Relaxed structures from a DFT study of Al on Mg's site next to N on O's site in MgO (Fm-3m)

They can include metastable forms and reference structures, such as a clean host or a free molecule. Learned potentials proposed many of the starting structures, and made any amorphous part.

A periodic cell (AlMg79NO79, charge +2, net moment 2 μB), relaxed in HSE06:
160
Lattice="4.2019 8.4039 -8.4039 8.4039 8.4039 4.2019 8.4039 -8.4039 4.2019" pbc="T T T"
O 8.387 4.216 -6.307
Mg 4.196 6.296 -6.299
Mg 8.41 6.296 -6.298
O 6.303 6.441 -6.311
O 8.264 8.404 -6.311
Mg 8.409 10.512 -6.298
Al 6.304 8.403 -6.205
O 6.303 8.404 -4.32
O 8.398 2.105 -4.2
Mg 10.481 2.114 -4.203
O 2.105 4.203 -4.205
Mg 4.199 4.201 -4.201
O 6.3 4.212 -4.213
Mg 8.402 4.202 -4.199
O 10.507 4.199 -4.203
Mg 12.594 4.227 -4.204
O 4.211 6.311 -4.209
Mg 6.302 6.282 -4.179
O 8.395 6.31 -4.209
Mg 10.504 6.303 -4.2
Mg 8.423 8.404 -4.18
O 10.492 8.404 -4.218
O 8.395 10.498 -4.209
Mg 10.504 10.505 -4.2
O 10.507 12.609 -4.203
Mg 12.594 12.581 -4.204
O 8.397 0 -2.098
Mg 10.461 0 -2.092
O 12.746 0 -2.112
O 14.707 1.962 -2.111
O 2.1 2.092 -2.08
Mg 4.202 2.104 -2.109
O 6.295 2.1 -2.093
Mg 8.399 2.105 -2.1
O 10.52 2.085 -2.108
Mg 12.6 2.108 -2.097
O 4.2 4.201 -2.095
Mg 6.302 4.201 -2.099
O 8.403 4.201 -2.102
Mg 10.504 4.203 -2.101
O 12.622 4.189 -2.107
Mg 14.705 4.25 -2.089
O 16.79 4.188 -2.105
O 6.304 6.315 -2.108
Mg 8.406 6.299 -2.098
O 10.504 6.302 -2.105
Mg 12.603 6.311 -2.102
O 14.704 6.311 -2.098
Mg 16.804 6.31 -2.099
O 8.39 8.404 -2.111
Mg 10.506 8.404 -2.103
O 12.601 8.404 -2.104
Mg 14.705 8.404 -2.1
O 16.807 8.404 -2.097
Mg 8.406 10.509 -2.099
O 10.504 10.507 -2.106
Mg 12.603 10.498 -2.102
O 14.704 10.498 -2.098
Mg 16.804 10.499 -2.099
Mg 10.504 12.606 -2.101
O 12.621 12.62 -2.107
Mg 14.705 12.559 -2.089
Mg 6.325 -2.113 -0.001
O 8.409 -2.101 0
Mg 10.506 -2.102 -0.001
Mg 4.338 0 -0.018
O 6.321 0 0.016
Mg 8.413 0 0.002
O 10.519 0 -0.017
Mg 12.587 0 0.022
O 4.168 2.069 0.006
Mg 6.325 2.114 -0.001
O 8.409 2.102 0
Mg 10.506 2.103 -0.001
O 12.615 2.094 -0.007
Mg 14.706 2.122 0.023
Mg 2.1 2.241 -0.021
Mg 4.213 4.227 0
O 6.298 4.199 0.004
Mg 8.407 4.203 -0.001
O 10.509 4.201 -0.002
Mg 12.603 4.204 0.001
O 14.704 4.192 -0.012
Mg 16.806 4.202 0.003
Mg 6.305 6.304 0.004
O 8.405 6.305 0.003
Mg 10.505 6.298 -0.01
O 12.601 6.303 0.002
Mg 14.703 6.308 0.003
O 16.801 6.3 0.002
Mg 18.885 6.291 -0.001
Mg 8.4 8.404 -0.006
O 10.501 8.404 -0.006
Mg 12.608 8.404 -0.01
O 14.699 8.404 0.006
Mg 16.793 8.404 -0.002
O 18.888 8.404 0.015
Mg 20.871 8.404 -0.021
Mg 10.505 10.511 -0.011
O 12.601 10.505 0.002
Mg 14.703 10.5 0.003
N 2.099 0.001 0.185
Mg 10.503 8.405 2.036
Mg 6.302 -4.201 2.102
O 8.406 -4.202 2.107
Mg 10.506 -4.181 2.085
O 6.288 -2.085 2.095
Mg 8.411 -2.098 2.101
O 10.51 -2.097 2.098
Mg 12.606 -2.099 2.104
Mg 6.347 0 2.113
O 8.413 0 2.099
Mg 10.507 0 2.103
O 12.623 0 2.091
Mg 14.707 0 2.131
O 6.288 2.086 2.095
Mg 8.411 2.099 2.101
O 10.51 2.097 2.098
Mg 12.606 2.1 2.104
O 14.708 2.09 2.093
Mg 6.302 4.202 2.102
O 8.406 4.202 2.107
Mg 10.506 4.182 2.086
O 12.604 4.203 2.107
Mg 14.706 4.204 2.103
O 16.806 4.203 2.1
O 6.304 6.304 2.11
Mg 8.402 6.3 2.094
O 10.504 6.313 2.123
Mg 12.605 6.301 2.094
O 14.699 6.305 2.109
Mg 16.803 6.3 2.101
O 18.924 6.319 2.094
O 8.414 8.404 2.123
O 12.591 8.404 2.124
Mg 14.72 8.404 2.088
O 8.436 -6.334 4.207
O 10.505 -4.18 4.216
O 8.4 -2.097 4.199
Mg 10.505 -2.084 4.202
O 12.61 -2.097 4.204
Mg 8.409 0 4.205
O 10.509 0 4.2
Mg 12.604 0 4.205
O 14.711 0 4.209
O 8.4 2.097 4.199
Mg 10.506 2.085 4.202
O 12.61 2.098 4.204
Mg 14.708 2.1 4.206
O 16.809 2.1 4.205
O 10.505 4.18 4.216
Mg 12.617 4.178 4.202
O 14.701 4.206 4.206
Mg 16.81 4.201 4.201
Mg 10.504 6.163 4.183
O 8.436 6.335 4.207
O 12.571 6.335 4.208
Mg 14.687 0 6.29
O 14.708 2.101 6.312
Mg 16.805 2.105 6.296

A periodic cell (AlMg79NO79, charge +1, net moment 1 μB), relaxed in HSE06:
160
Lattice="4.2019 8.4039 -8.4039 8.4039 8.4039 4.2019 8.4039 -8.4039 4.2019" pbc="T T T"
O 8.405 4.202 -6.298
Mg 4.201 6.299 -6.304
O 6.302 6.301 -6.305
Mg 8.404 6.302 -6.3
Mg 6.304 8.391 -6.317
O 8.404 2.103 -4.199
Mg 10.502 2.099 -4.204
O 12.603 2.112 -4.197
O 2.1 4.202 -4.203
Mg 4.201 4.202 -4.202
O 6.305 4.202 -4.198
Mg 8.403 4.203 -4.2
O 10.515 4.202 -4.193
O 4.202 6.301 -4.201
Mg 6.302 6.298 -4.202
O 8.404 6.302 -4.199
Mg 10.505 6.305 -4.2
O 12.61 6.289 -4.187
O 6.289 8.405 -4.207
Mg 8.41 8.398 -4.204
O 10.509 8.402 -4.199
Mg 12.607 8.402 -4.199
O 8.401 10.502 -4.209
Mg 10.508 10.505 -4.203
O 10.506 12.606 -4.205
Mg 12.605 12.606 -4.201
Mg 14.719 4.16 -2.15
Mg 6.305 0.014 -2.087
O 8.406 0.006 -2.097
Mg 10.504 0 -2.103
O 12.604 0.007 -2.091
O 2.097 2.099 -2.105
Mg 4.201 2.104 -2.102
O 6.304 2.104 -2.098
Mg 8.405 2.101 -2.101
O 10.507 2.105 -2.098
Mg 12.601 2.09 -2.113
O 14.702 2.076 -2.126
O 4.199 4.202 -2.099
Mg 6.3 4.203 -2.101
O 8.416 4.203 -2.086
Mg 10.496 4.202 -2.111
O 6.302 6.304 -2.1
Mg 8.402 6.305 -2.102
O 10.508 6.299 -2.096
Mg 12.608 6.303 -2.1
O 14.702 6.271 -2.068
Mg 16.806 6.298 -2.096
Mg 6.303 8.402 -2.104
O 8.399 8.406 -2.103
Mg 10.503 8.405 -2.103
O 12.61 8.39 -2.086
Mg 14.709 8.407 -2.098
O 16.803 8.403 -2.1
Mg 8.403 10.511 -2.108
O 10.505 10.504 -2.103
Mg 12.606 10.508 -2.101
O 14.709 10.504 -2.101
Mg 16.807 10.506 -2.099
Mg 10.507 12.607 -2.101
O 12.609 12.606 -2.103
Mg 14.705 12.606 -2.097
O 12.594 4.199 -1.988
Mg 6.306 -2.086 0.012
O 8.407 -2.097 0.003
Mg 10.506 -2.103 0.001
O 2.099 -0.008 -0.009
Mg 4.202 0 -0.001
O 6.304 0.008 0.007
Mg 8.406 0.002 0.004
O 10.517 0.01 0.001
Mg 12.601 -0.024 -0.002
Mg 14.72 2.049 -0.042
Mg 2.101 2.086 -0.014
O 4.2 2.098 -0.005
Mg 6.302 2.103 0.002
O 8.417 2.116 0.002
Mg 10.497 2.091 0
O 12.596 2.216 -0.004
Mg 4.206 4.2 -0.006
O 6.301 4.203 0
Mg 8.381 4.203 0.001
O 10.641 4.202 0
Al 12.593 4.203 0
N 14.577 4.202 0
Mg 16.815 4.202 0
O 12.595 6.189 0.003
Mg 6.298 6.304 0
O 8.413 6.291 -0.001
Mg 10.495 6.314 0
O 16.805 6.306 0.006
Mg 18.91 6.304 0.001
Mg 14.72 6.355 0.042
Mg 8.401 8.407 -0.003
O 10.513 8.396 -0.002
Mg 12.601 8.428 0.001
O 14.695 8.403 0.006
Mg 16.814 8.411 0.002
O 18.911 8.406 0
Mg 10.502 10.509 -0.004
O 12.605 10.507 -0.001
Mg 14.707 10.511 0.002
O 12.594 4.206 1.987
Mg 6.302 -4.2 2.102
O 8.401 -4.202 2.097
Mg 10.505 -4.203 2.096
O 6.305 -2.101 2.105
Mg 8.406 -2.099 2.101
O 10.506 -2.1 2.103
Mg 12.605 -2.104 2.101
O 4.203 -0.006 2.1
Mg 6.306 0.002 2.104
O 8.408 0 2.104
Mg 10.505 0 2.104
O 12.608 0.014 2.088
Mg 4.209 2.093 2.093
O 6.307 2.102 2.101
Mg 8.405 2.099 2.105
O 10.509 2.105 2.098
Mg 12.608 2.101 2.101
O 14.701 2.133 2.067
O 4.198 4.196 2.098
Mg 6.302 4.201 2.101
O 8.416 4.202 2.087
Mg 10.496 4.202 2.111
Mg 14.72 4.244 2.149
O 16.806 4.209 2.102
O 6.302 6.303 2.099
Mg 8.401 6.306 2.102
O 10.506 6.299 2.095
Mg 12.601 6.314 2.111
O 14.703 6.328 2.125
Mg 16.816 6.311 2.108
O 18.911 6.306 2.102
O 8.402 8.405 2.096
Mg 10.5 8.403 2.099
O 12.603 8.396 2.089
Mg 8.399 -4.204 4.179
O 10.49 -4.208 4.204
Mg 10.507 -2.104 4.201
O 12.6 -2.101 4.204
O 10.506 -0.006 4.209
Mg 12.605 0 4.202
O 14.704 0.006 4.194
O 8.408 2.1 4.203
Mg 10.504 2.099 4.203
O 12.609 2.115 4.189
Mg 14.707 2.104 4.202
O 16.802 2.103 4.195
O 10.516 4.202 4.193
Mg 12.601 4.204 4.224
O 14.693 4.208 4.198
Mg 16.814 4.205 4.205
O 8.404 6.302 4.201
Mg 10.501 6.302 4.2
O 12.604 6.292 4.194
Mg 8.401 8.402 4.198
Mg 14.705 0 6.301
O 14.704 2.104 6.301
Mg 16.804 2.1 6.297

A periodic cell (AlMg79NO79), relaxed in HSE06:
160
Lattice="4.2019 8.4039 -8.4039 8.4039 8.4039 4.2019 8.4039 -8.4039 4.2019" pbc="T T T"
Mg 6.303 8.404 -6.37
Mg 4.203 6.304 -6.307
O 6.303 6.286 -6.289
O 8.421 8.404 -6.29
O 8.405 2.099 -4.204
Mg 10.507 2.103 -4.2
O 12.578 2.129 -4.206
O 2.1 4.195 -4.196
Mg 4.203 4.203 -4.204
O 6.303 4.198 -4.198
Mg 8.403 4.204 -4.203
O 10.5 4.21 -4.202
Mg 12.604 4.2 -4.201
O 4.198 6.3 -4.2
Mg 6.302 6.309 -4.209
O 8.406 6.303 -4.198
Mg 10.503 6.304 -4.205
O 12.605 6.304 -4.201
O 6.305 8.404 -4.203
Mg 8.398 8.404 -4.211
O 10.508 8.404 -4.2
O 8.406 10.505 -4.198
Mg 10.503 10.504 -4.205
O 12.605 10.505 -4.201
O 10.5 12.598 -4.202
Mg 12.604 12.609 -4.201
O 12.578 14.68 -4.206
Mg 6.309 0 -2.101
O 8.406 0 -2.105
Mg 10.509 0 -2.102
O 12.589 0 -2.087
O 2.101 2.017 -2.131
Mg 4.206 2.105 -2.098
O 6.298 2.092 -2.106
Mg 8.405 2.101 -2.102
O 10.5 2.105 -2.098
Mg 12.607 2.1 -2.105
O 14.707 2.119 -2.087
O 4.193 4.197 -2.105
Mg 6.302 4.203 -2.103
O 8.404 4.202 -2.101
Mg 10.504 4.203 -2.101
O 12.602 4.208 -2.099
Mg 14.707 4.199 -2.103
O 6.302 6.304 -2.102
Mg 8.401 6.302 -2.102
O 10.504 6.318 -2.089
Mg 12.606 6.301 -2.1
O 14.705 6.304 -2.103
Mg 6.302 8.404 -2.105
O 8.416 8.404 -2.09
Mg 10.503 8.404 -2.116
O 12.592 8.404 -2.09
Mg 14.705 8.404 -2.101
Mg 8.401 10.506 -2.102
O 10.504 10.491 -2.089
Mg 12.606 10.507 -2.1
O 14.705 10.504 -2.103
Mg 10.504 12.606 -2.101
O 12.602 12.6 -2.099
Mg 14.707 12.61 -2.103
N 2.101 0 -0.109
Mg 6.3 -2.102 0
O 8.402 -2.101 -0.002
Mg 10.505 -2.099 -0.001
Mg 0.031 0 0.009
Mg 4.171 0 0.008
O 6.294 0 -0.014
Mg 8.403 0 -0.002
O 10.501 0 0.003
Mg 12.611 0 -0.007
Mg 2.101 2.071 0.008
O 4.229 2.129 -0.005
Mg 6.3 2.103 0
O 8.402 2.102 -0.002
Mg 10.505 2.1 -0.001
O 12.602 2.105 0.002
Mg 14.706 2.096 -0.007
Mg 4.203 4.2 0
O 6.309 4.209 -0.003
Mg 8.403 4.204 -0.002
O 10.503 4.209 0.006
Mg 12.607 4.202 -0.002
O 14.707 4.206 0.004
Mg 16.807 4.201 -0.002
Mg 6.304 6.303 -0.003
O 8.404 6.305 -0.002
Mg 10.505 6.304 0
O 12.606 6.305 -0.001
Mg 14.707 6.302 -0.002
O 16.808 6.305 -0.002
Mg 18.911 6.302 0.002
Mg 8.403 8.404 0
Mg 12.606 8.404 0
O 14.701 8.404 0.004
Mg 16.811 8.404 -0.001
O 18.918 8.404 -0.012
Mg 10.505 10.505 0
O 12.606 10.504 -0.001
Mg 14.707 10.507 -0.002
O 10.505 8.404 0.135
Mg 6.303 -4.202 2.1
O 8.412 -4.208 2.097
Mg 10.504 -4.196 2.101
Mg 4.201 -2.1 2.096
O 6.308 -2.103 2.101
Mg 8.403 -2.1 2.099
O 10.503 -2.1 2.101
Mg 12.605 -2.099 2.098
Mg 6.299 0 2.097
O 8.401 0 2.099
Mg 10.504 0 2.098
O 12.605 0 2.102
Mg 4.201 2.101 2.096
O 6.308 2.104 2.101
Mg 8.403 2.101 2.099
O 10.503 2.101 2.101
Mg 12.605 2.1 2.098
O 14.705 2.1 2.1
Mg 6.303 4.203 2.1
O 8.412 4.208 2.097
Mg 10.504 4.197 2.101
O 12.597 4.208 2.097
Mg 14.706 4.202 2.099
O 16.808 4.202 2.101
O 6.308 6.313 2.097
Mg 8.4 6.3 2.105
Mg 12.61 6.3 2.104
O 14.702 6.312 2.096
Mg 16.809 6.304 2.1
O 18.904 6.3 2.104
O 10.505 6.388 2.071
O 8.488 8.404 2.071
O 12.522 8.404 2.071
Al 10.505 8.404 2.19
O 10.504 -4.21 4.19
Mg 10.504 -2.103 4.2
O 12.605 -2.1 4.2
Mg 8.402 0 4.199
O 10.501 0 4.203
Mg 12.604 0 4.2
O 14.711 0 4.207
Mg 10.504 2.103 4.2
O 12.605 2.101 4.2
Mg 14.707 2.102 4.199
O 16.808 2.1 4.2
O 10.504 4.211 4.19
Mg 12.607 4.205 4.202
O 14.712 4.195 4.199
Mg 16.807 4.201 4.2
Mg 10.505 6.334 4.21
O 12.633 6.276 4.197
O 12.608 -4.195 6.304
Mg 12.605 -2.101 6.302
O 12.603 0 6.302
Mg 14.702 0 6.304
Mg 12.605 2.102 6.302
O 14.712 2.092 6.299
Mg 16.804 2.105 6.306
O 12.608 4.196 6.304

A periodic cell (AlMg79NO79, charge +2, net moment 2 μB), relaxed in DD-r2SCAN (33.3% exact exchange):
160
Lattice="4.1658 8.3316 -8.3316 8.3316 8.3316 4.1658 8.3316 -8.3316 4.1658" pbc="T T T"
O 8.315 4.179 -6.253
O 6.248 6.386 -6.259
O 8.193 8.331 -6.259
Mg 4.159 6.241 -6.246
Al 6.249 8.331 -6.142
O 6.249 8.331 -4.277
O 8.325 2.087 -4.164
Mg 10.391 2.096 -4.168
O 2.086 4.167 -4.169
Mg 4.163 4.164 -4.165
O 6.245 4.175 -4.177
Mg 8.33 4.166 -4.163
O 10.416 4.163 -4.168
Mg 12.485 4.19 -4.169
Mg 10.413 6.249 -4.165
O 4.175 6.256 -4.173
O 8.322 6.256 -4.174
O 10.402 8.332 -4.182
O 8.322 10.408 -4.174
Mg 10.413 10.415 -4.165
O 10.416 12.5 -4.168
Mg 12.485 12.473 -4.168
Mg 6.248 6.226 -4.143
Mg 8.352 8.332 -4.144
O 8.325 0 -2.081
Mg 10.373 0 -2.074
O 12.637 0 -2.095
O 14.58 1.944 -2.094
O 2.081 2.074 -2.063
Mg 4.165 2.086 -2.091
O 6.241 2.081 -2.076
Mg 8.327 2.086 -2.083
O 10.429 2.067 -2.09
Mg 12.491 2.09 -2.08
O 4.163 4.165 -2.078
Mg 6.248 4.164 -2.081
O 8.33 4.165 -2.085
Mg 10.414 4.166 -2.084
O 12.513 4.152 -2.09
Mg 14.579 4.211 -2.071
O 16.646 4.152 -2.088
Mg 8.334 6.245 -2.081
O 10.413 6.247 -2.088
O 6.249 6.259 -2.091
Mg 12.495 6.256 -2.085
O 14.577 6.256 -2.08
Mg 16.659 6.255 -2.082
O 8.319 8.332 -2.094
Mg 10.416 8.332 -2.086
O 12.493 8.332 -2.087
Mg 14.578 8.332 -2.083
O 16.662 8.332 -2.08
Mg 8.334 10.418 -2.081
O 10.413 10.416 -2.088
Mg 12.495 10.407 -2.085
O 14.578 10.408 -2.08
Mg 16.659 10.408 -2.082
Mg 10.414 12.497 -2.084
O 12.513 12.511 -2.09
Mg 14.579 12.452 -2.071
Mg 6.27 -2.096 -0.001
O 8.337 -2.084 -0.001
Mg 10.415 -2.084 -0.001
Mg 4.31 0 -0.019
O 6.269 0 0.014
Mg 8.341 0 0.002
O 10.428 0 -0.017
Mg 12.477 0 0.021
O 4.13 2.05 0.005
Mg 6.27 2.096 -0.001
O 8.337 2.084 -0.001
Mg 10.416 2.084 -0.001
O 12.507 2.075 -0.008
Mg 14.58 2.105 0.022
Mg 2.082 2.231 -0.022
Mg 4.177 4.189 -0.001
O 6.244 4.163 0.003
Mg 8.334 4.167 -0.002
O 10.418 4.165 -0.003
Mg 12.495 4.167 0
O 14.577 4.157 -0.012
Mg 16.662 4.166 0.002
Mg 6.25 6.25 0.003
Mg 10.414 6.242 -0.012
O 12.493 6.249 0.002
O 16.657 6.245 0.001
Mg 18.723 6.236 -0.002
O 8.333 6.251 0.002
Mg 14.576 6.253 0.002
Mg 8.326 8.332 -0.008
O 10.411 8.332 -0.009
Mg 12.501 8.332 -0.012
O 14.573 8.332 0.005
Mg 16.648 8.332 -0.003
O 18.723 8.332 0.013
Mg 20.682 8.332 -0.022
Mg 10.414 10.421 -0.012
O 12.493 10.414 0.002
Mg 14.576 10.41 0.002
N 2.081 0.001 0.17
Mg 10.412 8.332 2.008
Mg 6.248 -4.165 2.083
O 8.334 -4.166 2.088
Mg 10.415 -4.144 2.066
Mg 4.172 -2.091 2.087
O 6.234 -2.068 2.077
Mg 8.338 -2.08 2.082
O 10.419 -2.079 2.079
Mg 12.497 -2.081 2.086
Mg 6.291 0 2.095
O 8.34 0 2.081
Mg 10.416 0 2.085
O 12.513 0 2.072
Mg 14.58 0 2.109
Mg 4.171 2.09 2.086
O 6.234 2.068 2.077
Mg 8.338 2.081 2.082
O 10.42 2.079 2.079
Mg 12.497 2.082 2.086
O 14.581 2.072 2.075
Mg 10.415 4.145 2.066
Mg 6.248 4.166 2.083
O 8.334 4.166 2.088
O 12.495 4.167 2.088
Mg 14.58 4.167 2.084
O 16.662 4.167 2.081
O 6.25 6.249 2.091
Mg 8.329 6.245 2.075
Mg 12.497 6.246 2.075
Mg 16.659 6.246 2.082
O 10.413 6.259 2.104
O 14.573 6.251 2.09
O 18.761 6.264 2.075
O 8.342 8.332 2.104
O 12.482 8.332 2.106
Mg 14.594 8.332 2.069
Mg 10.413 6.101 4.145
O 8.365 -6.281 4.17
O 10.414 -4.141 4.178
O 8.327 -2.079 4.163
Mg 10.415 -2.066 4.165
O 12.502 -2.079 4.167
Mg 8.336 0 4.168
O 10.418 0 4.163
Mg 12.496 0 4.168
O 14.584 0 4.171
O 8.327 2.079 4.163
Mg 10.415 2.066 4.165
O 12.502 2.079 4.167
Mg 14.582 2.082 4.168
O 16.665 2.081 4.168
O 10.414 4.141 4.178
Mg 12.509 4.142 4.165
O 14.575 4.169 4.168
Mg 16.665 4.165 4.164
O 8.365 6.281 4.17
O 12.462 6.282 4.171
Mg 14.56 0 6.234
Mg 16.66 2.087 6.241
O 14.581 2.082 6.257

A periodic cell (AlMg79NO79, charge +1, net moment 1 μB), relaxed in DD-r2SCAN (33.3% exact exchange):
160
Lattice="4.1658 8.3316 -8.3316 8.3316 8.3316 4.1658 8.3316 -8.3316 4.1658" pbc="T T T"
O 6.248 6.246 -6.25
Mg 6.249 8.318 -6.263
O 8.332 4.166 -6.244
Mg 4.164 6.245 -6.249
Mg 8.331 6.248 -6.245
O 8.332 2.084 -4.163
Mg 10.412 2.081 -4.168
O 12.494 2.093 -4.16
O 2.082 4.166 -4.166
Mg 4.165 4.166 -4.165
O 6.251 4.166 -4.162
Mg 8.33 4.166 -4.164
O 10.424 4.166 -4.157
O 4.165 6.247 -4.164
Mg 6.248 6.244 -4.166
O 8.331 6.247 -4.162
O 12.501 6.235 -4.151
Mg 10.414 6.25 -4.164
O 6.236 8.332 -4.171
Mg 8.338 8.325 -4.167
O 10.419 8.329 -4.163
Mg 12.499 8.33 -4.162
O 8.329 10.411 -4.173
Mg 10.417 10.413 -4.166
O 10.416 12.498 -4.168
Mg 12.497 12.497 -4.164
Mg 6.251 0.014 -2.068
O 8.334 0.005 -2.079
Mg 10.413 -0.001 -2.084
O 12.495 0.007 -2.073
O 2.079 2.08 -2.086
Mg 4.165 2.086 -2.084
O 6.25 2.085 -2.08
Mg 8.332 2.083 -2.083
O 10.417 2.087 -2.079
Mg 12.492 2.071 -2.095
O 14.575 2.059 -2.107
Mg 14.593 4.125 -2.135
O 4.163 4.166 -2.081
Mg 6.246 4.166 -2.083
O 8.343 4.166 -2.068
Mg 10.404 4.165 -2.094
O 6.248 6.25 -2.081
O 10.417 6.244 -2.077
Mg 12.499 6.25 -2.083
Mg 16.662 6.244 -2.078
Mg 8.329 6.251 -2.084
Mg 6.249 8.33 -2.085
O 8.327 8.334 -2.084
Mg 10.412 8.333 -2.085
O 12.501 8.318 -2.068
Mg 14.582 8.333 -2.08
O 16.659 8.331 -2.082
Mg 8.33 10.42 -2.089
O 10.414 10.414 -2.084
Mg 12.498 10.417 -2.082
O 14.582 10.413 -2.083
Mg 16.663 10.415 -2.081
Mg 10.417 12.499 -2.082
O 12.5 12.497 -2.084
Mg 14.579 12.497 -2.079
O 12.485 4.162 -1.972
O 14.575 6.217 -2.05
Mg 6.252 -2.068 0.013
O 8.334 -2.08 0.004
Mg 10.415 -2.085 0.002
O 2.081 -0.008 -0.008
Mg 4.166 0 0
O 6.25 0.008 0.007
Mg 8.334 0.002 0.004
O 10.425 0.009 0.002
Mg 12.492 -0.021 -0.001
Mg 14.594 2.029 -0.041
Mg 2.083 2.068 -0.014
O 4.164 2.08 -0.005
Mg 6.248 2.085 0.002
O 8.344 2.097 0.002
Mg 10.405 2.071 0
O 12.487 2.195 -0.003
Mg 4.17 4.164 -0.006
O 6.247 4.167 0.001
Mg 8.311 4.167 0.001
O 10.546 4.166 0.001
Al 12.479 4.166 0
N 14.456 4.166 0
Mg 16.675 4.166 0
O 12.486 6.137 0.004
Mg 6.244 6.25 0
O 8.341 6.237 0
Mg 18.748 6.25 0.001
Mg 10.403 6.261 0
Mg 14.594 6.303 0.041
O 16.661 6.252 0.006
Mg 8.329 8.335 -0.003
O 10.422 8.324 -0.002
O 14.569 8.331 0.006
Mg 16.67 8.338 0.002
O 18.748 8.334 0
Mg 12.492 8.353 0.001
Mg 10.412 10.418 -0.003
O 12.497 10.416 0
Mg 14.58 10.42 0.002
O 12.485 4.169 1.972
Mg 6.247 -4.164 2.085
O 8.329 -4.166 2.08
Mg 10.415 -4.167 2.079
O 6.25 -2.083 2.087
Mg 8.334 -2.082 2.084
O 10.415 -2.082 2.086
Mg 12.497 -2.085 2.084
O 4.166 -0.006 2.082
Mg 6.251 0.001 2.087
O 8.335 -0.001 2.086
Mg 10.414 -0.001 2.087
O 12.5 0.013 2.071
Mg 4.173 2.075 2.075
O 6.252 2.084 2.083
Mg 8.332 2.08 2.087
O 10.419 2.086 2.08
Mg 12.499 2.082 2.084
O 14.574 2.115 2.05
O 4.163 4.159 2.08
Mg 6.248 4.165 2.083
O 8.343 4.166 2.07
Mg 10.404 4.166 2.095
Mg 14.594 4.207 2.134
O 16.661 4.173 2.084
O 6.248 6.248 2.082
O 10.415 6.244 2.078
Mg 8.329 6.251 2.085
Mg 12.492 6.26 2.094
O 14.576 6.273 2.107
Mg 16.671 6.257 2.091
O 18.748 6.251 2.085
O 8.329 8.332 2.079
Mg 10.41 8.331 2.081
O 12.495 8.324 2.071
Mg 8.326 -4.168 4.146
O 10.401 -4.172 4.167
Mg 10.417 -2.085 4.166
O 12.492 -2.083 4.168
O 10.416 -0.006 4.173
Mg 12.497 0 4.166
O 14.578 0.005 4.158
O 8.335 2.082 4.168
Mg 10.413 2.081 4.168
O 12.5 2.096 4.153
Mg 14.581 2.085 4.165
O 16.658 2.085 4.16
O 10.425 4.165 4.158
Mg 12.492 4.167 4.186
O 14.567 4.172 4.163
Mg 16.67 4.168 4.17
O 8.332 6.248 4.165
Mg 10.41 6.248 4.165
O 12.496 6.238 4.159
Mg 8.328 8.329 4.163
Mg 14.578 0 6.247
O 14.578 2.085 6.247
Mg 16.66 2.082 6.244
